Task: estimate the HSE06 hybrid DFT result for Li2MgVO4 [P2/m].
Answer: magnitude of the largest V magnetic moment within atomic spheres 0.77 Bohr magnetons